Simulation summary

1. Mn impurity in a Σ3 [1-10](112) symmetric tilt boundary of FCC Ir, substitutional solute on the Ir site, 1.38 atoms nm⁻²: LDA + Landauer transport (remark: the same calculation in r2SCAN missed its lab check on pure metals' clean boundaries; what a magnetic solute adds depends strongly on the functional; may not be converged) spin-up specific resistance 1.15 fΩ m², spin-resolved specific resistance (spin down) 1.24 fΩ m²